Simulation summary

* RuAsTe in P21/c: DFT-PBEsol minimum optical phonon frequency ω<sub>min</sub> at the Γ point (imaginary modes negative) 90.38 cm⁻¹
* trigonal Al<sub>2</sub>AsB<sub>2</sub>P<sub>3</sub> in P3m1: DFT-r2SCAN minimum optical phonon frequency ω<sub>min</sub> at the Γ point (imaginary modes negative) 70.06 cm⁻¹
* tetragonal Al<sub>2</sub>CTe in I-42d: DFT-PBEsol minimum optical phonon frequency ω<sub>min</sub> at the Γ point (imaginary modes negative) 107.1 cm⁻¹
* Ca2MgN6C6O6 in R-3: MACE-MPA-0 (machine-learned potential) minimum optical phonon frequency ω<sub>min</sub> at the Γ point (imaginary modes negative) 99.53 cm⁻¹
* Sn2PtS3Se3 in Cm, +2% biaxial strain in the (001) plane: rVV10 minimum optical phonon frequency ω<sub>min</sub> at the Γ point (imaginary modes negative) 53.92 cm⁻¹
* orthorhombic Li<sub>3</sub>Na<sub>3</sub>Po<sub>2</sub>Te in Imm2, +2.25% [001] uniaxial strain, lateral dimensions fixed: DFT-r2SCAN minimum optical phonon frequency ω<sub>min</sub> at the Γ point (imaginary modes negative) 43.07 cm⁻¹, ε<sub>∞</sub> (isotropic average) 4.596, n<sub>avg</sub> (long-wavelength limit, mean over directions) 2.144
* tetragonal Al<sub>4</sub>Mo in I4/m: SevenNet-0 (machine-learned potential) (remark: doubtful: it relaxed to a cell whose proportions differ from the given one's by over 8%) minimum optical phonon frequency ω<sub>min</sub> at the Γ point (imaginary modes negative) 106.9 cm⁻¹
* tetragonal NbPd<sub>4</sub> in I4/m: DFT-r2SCAN minimum optical phonon frequency ω<sub>min</sub> at the Γ point (imaginary modes negative) 130.2 cm⁻¹
* rock-salt InP in Fm-3m, +1% biaxial strain in the (110) plane: DFT-r2SCAN minimum optical phonon frequency ω<sub>min</sub> at the Γ point (imaginary modes negative) 133.8 cm⁻¹
* cubic Na<sub>2</sub>Rh in Fm-3m: optB88-vdW minimum optical phonon frequency ω<sub>min</sub> at the Γ point (imaginary modes negative) 176.3 cm⁻¹
* rhombohedral GdNaSe<sub>2</sub> in R-3m: PET-OMat-S (machine-learned potential) minimum optical phonon frequency ω<sub>min</sub> at the Γ point (imaginary modes negative) 102.8 cm⁻¹
* triclinic GaOPS<sub>3</sub> in P1, ε_[001] = -1.2%, uniaxial: DFT-r2SCAN minimum optical phonon frequency ω<sub>min</sub> at the Γ point (imaginary modes negative) 95.95 cm⁻¹, ε<sub>∞</sub> (isotropic average) 4.444, n<sub>avg</sub> (long-wavelength limit, mean over directions) 2.108
* orthorhombic Ag<sub>2</sub>Ca in Imma, biaxially strained by +3% in the (010) plane: DFT-r2SCAN minimum optical phonon frequency ω<sub>min</sub> at the Γ point (imaginary modes negative) 57.50 cm⁻¹
* Co3Al2Ge2 in Immm, +1% biaxial strain in the (100) plane: CHGNet 0.3.0 (machine-learned potential) minimum optical phonon frequency ω<sub>min</sub> at the Γ point (imaginary modes negative) 53.42 cm⁻¹
* TaPt5 in Cmmm: EAM (force field) minimum optical phonon frequency ω<sub>min</sub> at the Γ point (imaginary modes negative) 78.56 cm⁻¹
* hexagonal AgLaSb in P-6m2: DFT-r2SCAN minimum optical phonon frequency ω<sub>min</sub> at the Γ point (imaginary modes negative) 18.17 cm⁻¹
* triclinic AlO<sub>3</sub>PSe in P1: SevenNet-l3i5 (machine-learned potential) minimum optical phonon frequency ω<sub>min</sub> at the Γ point (imaginary modes negative) 50.96 cm⁻¹
* triclinic MoTaW<sub>8</sub> in P-1: EAM (force field) minimum optical phonon frequency ω<sub>min</sub> at the Γ point (imaginary modes negative) 114.4 cm⁻¹
* rhombohedral GeSi<sub>3</sub>Sn<sub>4</sub> in R3m, strained +4.5% in shear between [1-100] and [0001]: SevenNet-l3i5 (machine-learned potential) minimum optical phonon frequency ω<sub>min</sub> at the Γ point (imaginary modes negative) 24.80 cm⁻¹
* tetragonal BrClLi<sub>2</sub> in P-4m2: DFT-PBEsol minimum optical phonon frequency ω<sub>min</sub> at the Γ point (imaginary modes negative) 82.20 cm⁻¹, ε<sub>∞</sub> (isotropic average) 2.702, n<sub>avg</sub> (long-wavelength limit, mean over directions) 1.644, optical birefringence (extraordinary minus ordinary) -0.002
* HfZr3Pd2 in P4mm, at 4 GPa: DFT-HSE06 minimum optical phonon frequency ω<sub>min</sub> at the Γ point (imaginary modes negative) 69.79 cm⁻¹
* Al2S2ClBr in Cm, -1.2% biaxial strain in the (010) plane: HSE06+D3 minimum optical phonon frequency ω<sub>min</sub> at the Γ point (imaginary modes negative) 52.51 cm⁻¹
* In4NPAs2 in P3m1: SevenNet-0 (machine-learned potential) minimum optical phonon frequency ω<sub>min</sub> at the Γ point (imaginary modes negative) 20.70 cm⁻¹
* Li2Hg2TeSe in C2/m: DFT-r2SCAN minimum optical phonon frequency ω<sub>min</sub> at the Γ point (imaginary modes negative) 16.78 cm⁻¹
* orthorhombic Ge<sub>2</sub>Si in Imm2: GFN1-xTB (tight binding) minimum optical phonon frequency ω<sub>min</sub> at the Γ point (imaginary modes negative) 72.67 cm⁻¹
* Sr2MnO4 in I4/mmm, +1.2% biaxial strain in the (100) plane: DFT-r2SCAN (remark: not the ground state) minimum optical phonon frequency ω<sub>min</sub> at the Γ point (imaginary modes negative) 77.02 cm⁻¹
* Mn3Si in Fm-3m, -1.2% uniaxial strain along [001]: PET-OMat-S (machine-learned potential) minimum optical phonon frequency ω<sub>min</sub> at the Γ point (imaginary modes negative) 225.5 cm⁻¹
* trigonal Mg<sub>4</sub>S<sub>5</sub>Se<sub>3</sub>Zn<sub>4</sub> in P3m1: DFT-r2SCAN minimum optical phonon frequency ω<sub>min</sub> at the Γ point (imaginary modes negative) 26.07 cm⁻¹, Tr(κ<sub>L</sub>)/3 at 300 K 9.152 W m-1 K-1, lattice thermal conductivity perpendicular to the c axis at 300 K 10.92 W m-1 K-1, c-axis component of the lattice thermal conductivity tensor at 300 K 5.620 W m-1 K-1, average lattice thermal conductivity of the isotopically pure crystal at 300 K 9.558 W m-1 K-1
* tetragonal Co<sub>2</sub>Ga<sub>2</sub>La in I4/mmm: DFT-HSE06 minimum optical phonon frequency ω<sub>min</sub> at the Γ point (imaginary modes negative) 99.87 cm⁻¹
* cubic IrRuScZr in F-43m: PET-OMat-S (machine-learned potential) minimum optical phonon frequency ω<sub>min</sub> at the Γ point (imaginary modes negative) 152.8 cm⁻¹
* rhombohedral AsCdSbSn in R3m, ε_[0001] = +4.5%, uniaxial: PET-OMat-S (machine-learned potential) minimum optical phonon frequency ω<sub>min</sub> at the Γ point (imaginary modes negative) 37.94 cm⁻¹
* trigonal GeSi<sub>4</sub>Sn in P3m1, ε_[0001] = +1.6%, uniaxial: GFN1-xTB (tight binding) minimum optical phonon frequency ω<sub>min</sub> at the Γ point (imaginary modes negative) 29.63 cm⁻¹